Computed values

When SbSi₁₅F₆₄ in P4̄3m is calculated with rev-vdW-DF2, the density is 2.24 g/cm³ and the energy above competing phases is 23 meV/atom.
We ran r2SCAN on TiMn₂Al₅ in I4/mmm and found that its density is 4.18 g/cm³, its energy above competing phases is -7 meV/atom, its cohesive energy is 4.03 eV/atom and its states at Fermi level is 0.28 per eV per atom.
When CdInSbTe in R3m is calculated with HSE06, the complexity factor of the holes in HSE06 is 1.2, the hole mass in HSE06, in the lightest direction is 0.17 mₑ, the hole mass in HSE06, in the heaviest direction is 0.86 mₑ, the least vertical distance from the holes' band to the next, near its edge, in HSE06 is 0.09 eV, the assured complexity factor of the holes in HSE06 is 1.2 and the assured density-of-states mass of the holes in HSE06 is 0.26 mₑ.
When the (0001) surface plane of K₄BeAs₂ in R3̄m is calculated with r2SCAN+rVV10, the surface energy is 0.23 J/m2.
When Ni₂O(SO₄) in C2/m is calculated with HSE06, the calculated least direct gap is 4.01 eV, the density is 3.89 g/cm³ and the energy above competing phases is 42 meV/atom.
When a neutral Cu vacancy (VCu) in CuAlTeSe in Cc is calculated with r2SCAN, the change of the net moment by a vacancy is 0.00 μB.
We ran r2SCAN on a neutral O vacancy (VO) in BaTb₂PdO₅ in P4/mbm (O-rich growth conditions) and found that its defect formation energy is 4.02 eV.
When the (001) surface of Rb3Mg2Br7 in I4/mmm is calculated with r2SCAN+rVV10, the ionization energy is 5.94 eV.
We ran a fit to the RPA's screening (on r2SCAN's bands) on olivine-type Ca₂GeO₄ and found that its inverse range of the screening is 1.38 Å⁻¹.
When PbMg₇Hg₈O₁₆ in C2/m is calculated with PBEsol, the shear modulus is 26 GPa and the Young's modulus is 72 GPa.
We ran r2SCAN on the (31-1) surface of Zr4BN2 in C2/m (slab: large) and found that its adsorption energy of H by r2SCAN is -1.08 eV.
We ran band alignment (HSE06, as a correction to r2SCAN) on the (110) surface plane of γ-TaON and found that its barrier for electrons from cubic SiC by HSE06 is 0.40 eV, its barrier for holes from cubic SiC by HSE06 is 0.77 eV and its limiting barrier from cubic SiC by HSE06 at the most stable face is 0.40 eV.
When the (001) surface plane of La₂NiRh in Amm2 is calculated with the study of adsorption in the RPA (on RPBE's orbitals and structures), the energy of CO on one atom less that at its best other site, in the RPA is 0.34 eV.
When the (102) surface plane of CuHg₂AlSe₄ in I4̄2m (against: water) is calculated with band alignment (HSE06, as a correction to r2SCAN+rVV10), the margin for making hydrogen at pH 7 by HSE06 is -0.87 eV, the margin for making oxygen at pH 7 by HSE06 is 0.52 eV and the limiting margin for splitting neutral water by HSE06 is -0.87 eV.
We ran r2SCAN on Fe₂CoB₂ in Cmmm and found that its net moment is 1.32 μB/atom.
We ran r2SCAN on CeGa₄ in Imma and found that its density is 7.05 g/cm³, its energy above competing phases is 41 meV/atom, its cohesive energy is 3.53 eV/atom and its states at Fermi level is 0.43 per eV per atom.